C54 titanium disilicide (space group Fddd), ion: Si, by: vacancy, directions: 1
functional: a learned potential (on structures that it relaxed and DFT didn't)
MLIP migration energy for vacancy-mediated Si diffusion along the most favorable pathway: 0.37 eV